Simulation summary

Within PBEsol, polar o-HfO₂ with 6.25% of the cations replaced by Ca and 3.12% of the O sites left vacant as compensation ((111) film, 0% biaxial strain, Hf₃₀Ca₂O₆₂ SQS cell, single domain, axis 1 = long axis, axis 3 ∥ P (fluorite reference)) (remark: not checked against measurements) is found to have an elastic constant C44 of 83 GPa, an elastic constant C55 of 76 GPa and an elastic constant C66 of 108 GPa.
The reaction C4H7O* + H2 → butanal + H* at a full inhibitor layer of butanal (bound by butanal → C4H7O* + ½ H2; 4.0 per nm²) on clean tungsten (110) surface (in-plane cell area 1.48 nm², pressure of the gas 10 Pa) was studied in transition-state theory on r2SCAN+rVV10 (remark: this method missed its lab check on layers' densities and losses; a lower path may exist; the loss may only thin the layer; the saddle may be that of another motion), where its log10 of the net rate per site in s⁻¹, ignoring competing reactions (150 °C) equals -13.0, its log10 of the net rate per site in s⁻¹, ignoring competing reactions (250 °C) equals -8.1, its log10 of the net rate per site in s⁻¹, ignoring competing reactions (350 °C) equals -6.3 and its log10 of the net rate per site in s⁻¹, ignoring competing reactions (450 °C) equals -5.0.
the reaction cyclo[CH2CH2CH2CHCHCH]* → chd* + H* on Ru(10-15) (chd: 1,3-cyclohexadiene) was studied in r2SCAN+rVV10//rev-vdW-DF2 (remark: not checked against measurements), where its reaction energy (each species adsorbed separately) equals -0.55 eV.
Within LDA, polar orthorhombic (Pca21) HfO2 with Sc on 6.25% of the cation sites and Nb on 6.25% of the cation sites (stress-free, one quasi-random Hf28Sc2Nb2O64 cell, lowest unconstrained path found for polarization reversal in 32 formula units) (remark: not checked against measurements) is found to have a switching barrier of 53.4 meV per formula unit.
Ti migration by the interstitial mechanism in CuAu-I ordered InGaAs2 in P-4m2 (an ordered alloy, path: the lowest for long-range travel within one plane, charge +2) was studied in HSE06 (remark: a rival form or path lies close; not checked against measurements), where its lowest principal value of the saddle's elastic dipole less the ground state's orientation average (positive if it expands the crystal) equals 3.0 eV, its middle principal value of the saddle's elastic dipole less the ground state's orientation average (positive if it expands the crystal) equals 4.4 eV and its highest principal value of the saddle's elastic dipole less the ground state's orientation average (positive if it expands the crystal) equals 6.6 eV.
gaseous SnH2(tBu) (name: (tert-butyl)dihydridotin) was studied in ωB97X-D3(BJ), where its Sn-H distance (center to ligand) equals 1.727 Å, its Sn-C distance (center to ligand) equals 2.178 Å, its C-Sn-H angle equals 108 degrees and its H-Sn-H angle equals 107 degrees.
tetragonal (P42/nmc) Hf₀.₅Zr₀.₅O₂ doped with 6.25 at.% Ti (cation basis) (in-plane cell vectors of the polar phase's (001) plane scaled by -3% biaxial strain, own orientation of lowest energy, one special quasi-random Hf₁₅Zr₁₅Ti₂O₆₄ cell) was studied in r2SCAN+rVV10 (remark: the tetragonal cell is distorted, and is tetragonal only on average), where its mean Born effective charge of Ti equals 5.13 e, its mean Born effective charge of Hf equals 5.31 e, its mean Born effective charge of Zr equals 5.39 e and its mean Born effective charge of O equals -2.67 e.
A freestanding (100) thin film (t = 1.06 nm) of TiN in #225 (conduction along [001] at 300 K, 5 atomic planes thick) was studied in PBEsol on rescaled r2SCAN geometries (remark: not checked against measurements), where its ballistic conductance per width (Fermi level shifted by -0.2 eV) equals 15.2 G₀/nm, its ballistic conductance per width (Fermi level shifted by -0.1 eV) equals 15.6 G₀/nm, its ballistic conductance per width (Fermi level shifted by +0.1 eV) equals 16.1 G₀/nm and its ballistic conductance per width (Fermi level shifted by +0.2 eV) equals 16.0 G₀/nm.
Within optB88-vdW//r2SCAN+rVV10, tricarbonyl(trimethylenemethane)ruthenium adsorbed on a full inhibitor layer of butylphosphonic acid (bound by BuPO3H2 + OH* → PC4H10O3* + H2O; 1.4 per nm²), less one molecule per cell, on amorphous WO₃ with 4.1 × 10¹⁴ OH/cm² (model of W native oxide) (A = 1.46 nm² per cell) (remark: not checked against measurements; one patch of a glass that a learned potential made) is found to have a molecular adsorption energy (negative if bound) of -0.91 eV.
Si dangling bond with mixed Ge/O/Si backbonding near the interface of a HfO₂/SiO₂ stack on Si₀.₅Ge₀.₅(001) pseudomorphic to Si (in Si₀.₅Ge₀.₅, 0.4 Å from interface 4 (lower (001) face of Si₀.₅Ge₀.₅, against SiO₂)) was studied in r²SCAN (remark: one site in one model; one charge is only metastable; the same calculation in HSE06 failed its lab check on Si and SiC), where its transition level above valence band of Si0.5Ge0.5 (+1/0) equals -0.39 eV.
Within r2SCAN + Landauer transport, the a fault with a vector of about [0 -0.5 0.33], which began as the Mo-rich antiphase boundary on (0 0 1) with displacement vector 1/3[0 0 1] in C11b MoSi2 (remark: this method missed its lab check on pure metals' clean boundaries; it slid to another displacement vector as it relaxed; sensitive to the cell, as the crystal has few channels) is found to have a specific resistance of 20.4 fΩ m², a mean electron reflection probability of 70.9 % and a Landauer conductance per area of 0.03482 ×10¹⁵ S/m².
Within r2SCAN-D4//ωB97X-D3(BJ), the gas-phase ion-pair formation e⁻ + NiCl2(cod) → NiCl2⁻ + cod⁺ + e⁻ (cod: 1,5-cyclooctadiene) (remark: not checked against measurements) is found to have a thermochemical threshold energy at 0 K of 6.95 eV.
Within scalar-relativistic Hartree-Fock, a pair of neutral Ca and Sn atoms in vacuum (most stable electronic state found within the spin-unrestricted approach) (remark: unlike r2SCAN's) is found to have a net number of unpaired spins (0.9 Å apart) of 2 and a net number of unpaired spins (1.8 Å apart) of 2.
Within r²SCAN, an O atom (neighbours Ga at 1.86 Å (which has 4 O), Zn at 2.09 Å (3 O), In at 2.12 Å (6 O), Zn at 2.13 Å (4 O); 3.5 Å from the defect) at an O vacancy (charge 0; the missing O was bonded to 3 In and 1 Zn; nearest metals In at 1.8 Å, Zn at 1.8 Å, In at 2.2 Å, In at 2.9 Å and Zn at 3.7 Å) in amorphous multicomponent oxide with In, Ga and Zn cations in a mole ratio of 1:1:2 (remark: not checked against measurements; a learned potential made the glass; with the core hole its sign may differ) is found to have an initial-state O 1s binding-energy shift (relative to its element's mean in the defect-free film) of 0.16 eV and an initial-state O 1s binding-energy shift (relative to the same atom without the defect) of -0.47 eV.
Within r²SCAN, an O atom (bonded to 4 In; 3.42 Å from the defect) at interstitial H (charge -1; as a hydroxyl; nearest metals In at 2.6 Å, In at 2.7 Å, In at 3.0 Å, In at 3.2 Å and In at 3.2 Å) in In₂O₃ (amorphous) (remark: not checked against measurements; a learned potential made the glass; it may ionize in a larger cell; metals trap two of the electrons, and in HSE06 such forms are almost never as stable as charge +1; includes a lasting rearrangement of the glass; without the cell's charged background, about 0.2 eV higher per unit of positive charge; with the core hole its sign may differ) is found to have an initial-state O 1s binding-energy shift (relative to its element's mean in the defect-free film) of 0.40 eV and an initial-state O 1s binding-energy shift (relative to the same atom without the defect) of 0.16 eV.
wurtzite-structure AlN ((0001) film with ε_xx = ε_yy = +1% in the film plane, all dipoles reversed together via the layered hexagonal structure) was studied in r²SCAN (remark: not checked against measurements), where its switching barrier equals 363.1 meV per formula unit.
gaseous ZnCl2(AsH3) (name: (arsine)dichlorozinc) was studied in ωB97M-V//ωB97X-D3(BJ) (remark: not checked against measurements; DFT may falsely share the charge between the ion's pieces), where its adiabatic ionization energy (the cation is in loosely held pieces) equals 9.42 eV.
wurtzite Al0.83Sc0.17N with Gd on 12.5% of the cation sites (stress-free, one quasi-random Al34Sc8Gd6N48 cell, uniform polarization reversal through the layered hexagonal structure) was studied in r2SCAN+rVV10 (remark: not checked against measurements), where its switching barrier equals 163.7 meV per formula unit and its energy of the reversed state relative to the start, with the dopants left in place equals -0.6 meV per formula unit.
Within RPBE//rev-vdW-DF2, the reaction SiN(C(CH3)(NCH(CH3)2))(CH(CH3)2)* → iPr-amd* + Si* on Ni-terminated δ-Ni2Si(100) (axes b < a < c) (iPr-amd: N,N'-diisopropylacetamidinate) (remark: not checked against measurements; the surface itself rearranges) is found to have a reaction energy (each species adsorbed separately) of 0.54 eV.
one Ti atom on free-standing monolayer h-BN with a four-atom hole (one B and its three neighbours) was studied in HSE06+rVV10 on r2SCAN+rVV10 geometries (remark: not checked against measurements; the top is a crossing of two electronic states; leaving the opening costs more), where its barrier to pass through the sheet from where it lands equals 0.06 eV.
Within RPBE//r2SCAN+rVV10, the etch step (*N)2(*NH)SnF + HF(g) → (*N)2SnF2···*NH2 (HF adding across the Sn-N back bond (to *NH); Sn in place of the reacting Si atom) on (0001)-oriented β-Si₃N₄ covered by NH₂ and NH species at respective areal densities of 6.0 and 6.0 per nm² (simulation cell of 1.50 nm²) (remark: not checked against measurements) is found to have an adsorption energy before reaction (negative if bound) of -0.45 eV and a reaction energy (from the separated reactants to the product) of -0.61 eV.
Within HSE06-D3(BJ)//r2SCAN+rVV10, the reaction O-H* + HfCp2Me2 → O-Hf(C5H5)Me2* + CpH (HfCp2Me2 = bis(cyclopentadienyl)dimethylhafnium) on amorphous TiO₂ with 4.1 OH/nm² (A = 1.46 nm² per cell) (remark: r2SCAN+rVV10 missed its lab check on barriers; one patch of a glass that a learned potential made) is found to have an activation barrier (from the adsorbed state) of 1.23 eV and a transition-state energy (relative to the separated reactants) of -0.13 eV.
Mn_{Si} in 4H-SiC in #186 (4H polytype, charge -2, spin 5/2, on the hexagonal site of Si, about C3v symmetry, nucleus: C with 3 Si at 1.81 to 1.82 Å and 1 Mn at 2.07 Å, 2.07 Å from the atom with the most spin) was studied in DD-PBE0 on HSE06 geometries, where its isotropic ¹³C hyperfine coupling a equals -4.56 MHz, its axial ¹³C hyperfine coupling b (A∥ = a + 2b) equals 0.99 MHz and its net spin on the atom (in its Voronoi cell) equals 0.045 electrons.
the reaction SiFI3* → SiI3* + F* on Si-terminated PtSi(011) (axes b < a < c) was studied in RPBE//rev-vdW-DF2 (remark: the path may rise further; only an estimate, as no saddle converged; further bonds break past the saddle), where its energy of the transition state relative to the gas-phase reactant equals 0.62 eV.